Simulation summary

According to r2SCAN+U, CoCrO(AsO4) in C2/c has a max. AM spin splitting of 0.56 eV, an average altermagnetic spin splitting of 0.098 eV and an E(lowest non-altermagnetic order) − E(lowest altermagnetic order) of 3.4 meV per magnetic atom.
At the r2SCAN+rVV10 level, CaMn2As2 in P-3m1 shows an atomic volume of 21.2 Å³ per atom.
According to HSE06, RbNaNiP2 in Cmcm has a theoretical min. direct gap of 1.91 eV.
At the PBE level, Li2PtAl in F-43m shows a net magnetic moment μ of 0.00 μB/atom.
At the r2SCAN+U level, CaFeMo2O8 in P2 shows an atomic volume of 12.0 Å³ per atom.
According to PBE, DyAu6In in Pmm2 (spin-restricted) has an E_f of -0.40 eV per atom.
According to PBE, TiMnH7 in R3m has an E_f of -0.03 eV per atom.
According to r2SCAN+rVV10, LaAuO in P4/nmm has an E_f of -2.40 eV per atom.
According to HSE06, Be3H4ClF in P1 has an atomic volume of 12.0 Å³ per atom.
According to G0W0 from r2SCAN, ZnSiO3 ilmenite has a lowest direct r2SCAN+G0W0 bandgap of 7.11 eV and an energy difference between the lowest direct and fundamental quasiparticle gaps (G₀W₀, r²SCAN starting point) of 0.21 eV.
At the HSE06 level, Li2HgCl4 in I-4 shows a theoretical min. direct gap of 4.34 eV.
At the r²SCAN level, AuSnF8 in C2/m shows a maximum local moment m_max of 0.46 μB, a μ_0M_s of 0.00 T and a FM stabilisation energy against the most favourable competing order of -8 meV per magnetic atom.
According to r²SCAN, Ca2ScAlO5 in Cc has a net magnetic moment μ of 0.00 μB/atom.
At the r²SCAN level, TmCu3Ag2 in R3m shows a ρ_calc of 10.18 g/cm3, a decomposition energy ΔEd (compound minus competing phases) of 43 meV atom⁻¹ and a density of states at the Fermi energy of 0.55 per eV per atom.
According to PBE, Pu2MgRu in I4/mmm has a ρ_calc of 11.68 g/cm3, a decomposition energy ΔEd (compound minus competing phases) of 219 meV atom⁻¹, a cohesive energy of 3.62 eV per atom and a density of states at the Fermi energy of 2.33 per eV per atom.
At the PBE level, KAlSe2 in I-42d shows a theoretical min. direct gap of 2.66 eV.
At the r²SCAN level, Mn2FeOF5 in P-42_1m shows a theoretical min. direct gap of 0.64 eV.
At the r²SCAN level, Cs2Cd3S4 in Ibam shows an E_f of -1.06 eV per atom.
According to PBE, CrFe5N2 in C2 has a ρ_calc of 7.35 g/cm3, a decomposition energy ΔEd (compound minus competing phases) of 72 meV atom⁻¹, a cohesive energy of 4.99 eV per atom and a density of states at the Fermi energy of 0.72 per eV per atom.
According to the RPA on the volume (on PBEsol's orbitals), LiNO3 in R-3c has a RPA atomic volume of 9.50 Å³ per atom.
At the optB86b-vdW level, K2Au2P2Se6 in C2/m shows an E_f of -0.45 eV per atom.
According to r²SCAN, BaCaMg in I4mm has an E_f of -0.03 eV per atom.
Experimentally, MnV2O6 (C2/m) has a formation enthalpy of -477.9 kcal/mol (powder, 298.15 K, from the elements, solution calorimetry). At the r²SCAN level, MnV2O6 in P4_2/mnm shows an E_f of -2.43 eV per atom.
According to PBE, CrFeB in Ima2 has an atomic volume of 8.9 Å³ per atom.